Crystal  Case  Theory  Closest W-Mo separation at the solute atom [Å]  Bader partial charge of the W impurity atom [e]  V_Vor(W solute) [Å3]
W solute at the Σ17 (530)[001] symmetrical tilt GB in bcc Mo  most favorable segregation site, 1 solute per 0.87 nm²  r2SCAN  2.67  -0.16  16.1